Within PBE0, C on N's site next to Mg on B's site in BN [F-43m] is found to have a (0/+) donor level above the valence band of 0.40 eV, a (-/0) acceptor level above the valence band of 1.99 eV and a (2-/-) double acceptor level above the valence band of 4.47 eV.